Simulation summary

Formula	Symmetry	System	Theory	Result
Mn(SeO4)2	C2/m	at 300 K	r2SCAN+rVV10	v<sub>median</sub> of heat carriers along the axis of smallest κ 0.88 km s⁻¹; median τ<sub>ph</sub> (heat carriers, lowest-κ direction) 2.6 ps
RbAlSiO4	Pna21	at 300 K	r2SCAN	median phonon group velocity (heat-carrying modes, κ<sub>max</sub> direction) 1.9 km s⁻¹